D03 Fe3Si
functional: SevenNet-0 (machine-learned potential)
bulk modulus: 198 GPa

Rb2OsF6 [Fm-3m], (110)-oriented surface, 12.2-Å-thick slab
functional: r²SCAN+D3(BJ)-ATM
electron affinity: 4.31 eV

Zr4N3 [I4/mmm]
functional: r2SCAN
formation energy: -1.69 eV per atom

Sc2HfCu [P4/mmm], (110) surface, 8.9 Å film
functional: WC
remark: doubtful: it includes the strain energy of another functional's geometry
surface energy: 1.39 J/m²

Nb2Mo3N5 [P-6m2], neutral Mo-site vacancy (site 2 of 2), 40-site supercell
functional: HISS
density of states within about 0.4 eV of the Fermi level: 0.256 states/eV per atom

CrNi4 [I4/m]
functional: MEAM (force field)
bulk modulus: 187 GPa

YSc4Ir5 [P4/mmm], neutral Sc-site vacancy (14-fold site), relative to the pure elements, supercell of 40 atoms
functional: HSE06
remark: doubtful: it includes the strain energy of another functional's geometry
formation energy: 4.45 eV

Rb2Mo3As3 [P-6m2], neutral Mo-site vacancy (site 2 of 2), 32-site supercell
functional: r2SCAN
density of states within about 0.4 eV of the Fermi level: 0.430 states/eV per atom

RhCo3N [Pm-3m], substitutional O on the N site, 1-in-8 replacement
functional: HSE06
net spin moment of the cell: 54.61 μB
largest spin moment on one atom: 2.117 μB

Co2Pd2Ni5 [C2/m]
functional: MACE-MPA-0 (machine-learned potential)
lowest optical phonon at the zone centre (negative if imaginary): 128.3 cm⁻¹

Ti4C3O [Cmmm], neutral C-site vacancy (site 1 of 2), 32-site supercell
functional: HSE06
density of states within about 0.4 eV of the Fermi level: 0.268 states/eV per atom

MgCd2Sn3O6 [P1], substitutional P on the O site (next to 2 Cd and 2 Sn), 1-in-12 replacement
functional: MS-PBEl
net spin moment of the cell: 0.999 μB
largest spin moment on one atom: 0.208 μB

Ti3S4Se2 [P3m1], substitutional P on the Se site (site 2 of 2), 1-in-8 replacement
functional: r²SCAN+D3(BJ)
lattice constant a: 3.434 Å
lattice constant c: 17.36 Å
mean distance from the doped site to its 3 nearest neighbours: 2.452 Å
change in volume per atom: -1.302 %

YAgAl [P31m]
functional: optB86b-vdW
density of states within about 0.4 eV of the Fermi level: 0.603 states/eV per atom

RbSrCl2Br [P4/mbm]
functional: PBEsol+D3(BJ)
remark: doubtful
hole mass (harmonic mean over directions): 2.078 m_e

Rb2CuF5 [P4/mmm], neutral Cu self-interstitial, 32-site supercell
functional: HSE06
calculated gap between filled and empty levels: 2.622 eV
net spin moment of the cell: 1 μB
largest spin moment on one atom: 1.277 μB